{"compound": "Sn₃S₄Se₂", "space_group": "C2/m", "system": "uniaxial strain ε = -3% along [010]", "method": "HSE06+D3(BJ)", "frequency of the lowest Γ-point optical mode (negative values denote imaginary frequencies) [1/cm]": 50.87}